Simulation summary

RbInTe2 in I4/mcm by r2SCAN+rVV10 => bulk modulus B 21 GPa
Hf2Sc4Zr in Immm by DFT (r2SCAN) => bulk modulus B 73 GPa
La4Pt2Au3 in P-3m1 by DFT (r2SCAN) => bulk modulus B 72 GPa
Hf3Rh4Si4 in Immm by DFT (r2SCAN) => bulk modulus B 206 GPa
inverse spinel Ga2MgO4 in P4122 by DFT (r2SCAN) => bulk modulus B 198 GPa [measured: Ga2MgO4 (spinel, Fd-3m): bulk modulus 192 GPa (single crystal, 298 K, derived from measured elastic stiffnesses)]
NdIr2Si2 in P4/nmm by DFT (r2SCAN) => bulk modulus B 186 GPa
Ba2GaTe5Zr in Cmc21 by r2SCAN+rVV10 => bulk modulus B 34 GPa
AgS3Sb2Te in R-3m by r2SCAN+rVV10 => bulk modulus B 57 GPa